DFT results

compound  symmetry  functional  Zr-site bond length averaged over the 12 nearest neighbours [angstrom]
monoclinic Al₆NbZr  C2/m  r2SCAN  2.891